Simulation summary

Calculations on Al4NiPtAgCo (space group Pmmm) with PBEsol+DMFT yield a maximum long-time d-shell magnetic moment in the paramagnetic phase of 0.323 Bohr magnetons, a largest instantaneous d-shell magnetic moment of 1.318 Bohr magnetons and a quasi-particle mass in units of the bare band mass of 1.341. Calculations on AlCo4Pt4 (space group I4/mmm) with PBEsol+DMFT yield a maximum long-time d-shell magnetic moment in the paramagnetic phase of 1.008 Bohr magnetons, a largest instantaneous d-shell magnetic moment of 1.687 Bohr magnetons and a quasi-particle mass in units of the bare band mass of 2.449. With PBEsol+DMFT, we obtain for AuNi6Pt (space group P4/mmm) a maximum long-time d-shell magnetic moment in the paramagnetic phase of 0.384 Bohr magnetons, a largest instantaneous d-shell magnetic moment of 1.049 Bohr magnetons and a quasi-particle mass in units of the bare band mass of 2.236. With PBEsol+DMFT, we obtain for La3IrNi2Pb3 (space group P-62m) (-1.5% biaxial strain in the (0001) plane) a maximum long-time d-shell magnetic moment in the paramagnetic phase of 0.062 Bohr magnetons, a largest instantaneous d-shell magnetic moment of 1.000 Bohr magnetons and a quasi-particle mass in units of the bare band mass of 1.108. With PBEsol+DMFT, we obtain for VCoGe (space group Pnma) (+2% biaxial strain in the (100) plane) a maximum long-time d-shell magnetic moment in the paramagnetic phase of 0.476 Bohr magnetons, a largest instantaneous d-shell magnetic moment of 1.986 Bohr magnetons and a quasi-particle mass in units of the bare band mass of 1.506. With PBEsol+DMFT, we obtain for IrFeCaGe2 (space group I-4m2) a maximum long-time d-shell magnetic moment in the paramagnetic phase of 0.831 Bohr magnetons, a largest instantaneous d-shell magnetic moment of 1.890 Bohr magnetons and a quasi-particle mass in units of the bare band mass of 1.738. With PBEsol+DMFT, we obtain for Al3NiLu3Ge2 (space group P-62m) a maximum long-time d-shell magnetic moment in the paramagnetic phase of 0.069 Bohr magnetons, a largest instantaneous d-shell magnetic moment of 1.000 Bohr magnetons and a quasi-particle mass in units of the bare band mass of 1.050. With PBEsol+DMFT, we obtain for MnMoPtNi (space group Pmmm) (on the lattice of VMoPtNi) a maximum long-time d-shell magnetic moment in the paramagnetic phase of 1.783 Bohr magnetons, a largest instantaneous d-shell magnetic moment of 2.648 Bohr magnetons and a quasi-particle mass in units of the bare band mass of 2.816. Calculations on LaMnSb2 (space group P4/nmm) with PBEsol+DMFT yield a maximum long-time d-shell magnetic moment in the paramagnetic phase of 4.627 Bohr magnetons and a largest instantaneous d-shell magnetic moment of 4.673 Bohr magnetons. With PBEsol+DMFT, we obtain for NbS2 (space group R-3m) (+2.4% biaxial strain in the (0001) plane) a maximum long-time d-shell magnetic moment in the paramagnetic phase of 0.191 Bohr magnetons, a largest instantaneous d-shell magnetic moment of 1.677 Bohr magnetons and a quasi-particle mass in units of the bare band mass of 1.143. Calculations on CaMnSb2 (space group P4/nmm) (+1.5% biaxial strain in the (001) plane) with PBEsol+DMFT yield a maximum long-time d-shell magnetic moment in the paramagnetic phase of 4.665 Bohr magnetons and a largest instantaneous d-shell magnetic moment of 4.704 Bohr magnetons. Calculations on CrZn2S4 (space group Ama2) with PBEsol+DMFT yield a maximum long-time d-shell magnetic moment in the paramagnetic phase of 2.034 Bohr magnetons and a largest instantaneous d-shell magnetic moment of 2.596 Bohr magnetons. With PBEsol+DMFT, we obtain for Rh2CrZr (space group Pmmm) a maximum long-time d-shell magnetic moment in the paramagnetic phase of 3.969 Bohr magnetons and a largest instantaneous d-shell magnetic moment of 4.118 Bohr magnetons. Calculations on PbV12As3 (space group Fm-3) with PBEsol+DMFT yield a maximum long-time d-shell magnetic moment in the paramagnetic phase of 0.179 Bohr magnetons, a largest instantaneous d-shell magnetic moment of 1.883 Bohr magnetons and a quasi-particle mass in units of the bare band mass of 1.302. Calculations on MnFe2Pb3 (space group Cmmm) with PBEsol+DMFT yield a maximum long-time d-shell magnetic moment in the paramagnetic phase of 3.412 Bohr magnetons and a largest instantaneous d-shell magnetic moment of 3.559 Bohr magnetons. Calculations on Ni3Pt4Cu (space group P4/mmm) (+2% uniaxial strain along [001]) with PBEsol+DMFT yield a maximum long-time d-shell magnetic moment in the paramagnetic phase of 0.345 Bohr magnetons, a largest instantaneous d-shell magnetic moment of 1.060 Bohr magnetons and a quasi-particle mass in units of the bare band mass of 1.550.